| formula | space group | case | theory | calculated band gap [eV] | expt. |
|---|---|---|---|---|---|
| Li4OI2 | I4/mmm | - | DD-r2SCANH | 6.7 | - |
| TiPdPt | P63/mmc | - | DFT (LDA) | 0.0 | - |
| 3C-SiC | F-43m | - | hybrid DFT (HSE06) | 2.3 | band gap = 2.39 eV (3C, 298 K) |
| RbScGeCl6 | P312 | -2.25% biaxial strain in the (10-10) plane | GW (G₀W₀@PBE) | 5.7 | - |
| Sc2ZnSnO6 | R3 | - | DFT (r2SCAN) | 3.8 | - |
| In2GaAsPSb | Cm | +2.25% shear strain between [100] and [010] | hybrid DFT (HSE06) | 0.5 | - |
| IrAgCu3 | Cm | - | HSE12s | 0.0 | - |
| ZnSc2HfO6 | R-3 | - | DFT-PBEsol | 4.2 | - |
| Sc9HfZr2 | Immm | - | hybrid DFT (HSE06) | 0.0 | - |
| Ca5B3O9F | Cm | -0.75% uniaxial strain along [010] | hybrid DFT (HSE06) | 6.1 | - |
| ordered In0.2Ga0.8Sb | R3m | at 3 GPa | hybrid DFT (HSE06) | 0.7 | - |
| AlBAsSb | R3m | at 4 GPa | DFT-PBEsol | 0.0 | - |